Calculated properties

SOGGA run on tetragonal AlNiHf4 (101) (P4/mcc), 6.1 Å thick (remark: doubtful: it includes the strain energy of another functional's geometry) finished: surface energy σ = 2.13 J m⁻²
LDA run on orthorhombic MoBr3 (Pmmn) finished: largest local spin magnetic moment μ_spin = 1.687 Bohr magnetons
HSEsol run on tetragonal SnNi6TeSe (100) (I4mm), 3.7 Å thick finished: electronic density of states near the Fermi level (within about 0.2 eV) = 0.442 states/eV per atom
r²SCAN run on Zn4S2SeTe (P-4m2), As substituting for S, 1 in 8 finished: substitution energy = 2.16 eV
HSE06 run on monoclinic Zn3Cu2Au4 (010) (C2/m), 5.7 Å thick finished: work function = 4.46 eV
PBEsol run on tetragonal Sn2InMg7 (I4/mmm) finished: single-crystal elastic constant C33 = 58.51 GPa, single-crystal elastic constant C44 = 21.26 GPa, Poisson's ratio (Hill) = 0.324, speed of sound (longitudinal, polycrystalline) = 4.252 km/s, speed of sound (shear waves, polycrystal) = 2.171 km/s, Debye temperature derived from elastic moduli = 250.4 K
r²SCAN run on 4Hb-TaSe2 (P63/mmc), Y substituting for Ta (site 2 of 2), 1 in 12 (remark: doubtful: it includes the strain energy of another functional's geometry) finished: substitution energy = -1.09 eV
HSE06 run on trigonal BiInAuNi3 (P3m1), Hg_In, sublattice concentration 1/6 (remark: doubtful: it includes the strain energy of another functional's geometry) finished: substitution energy = 0.75 eV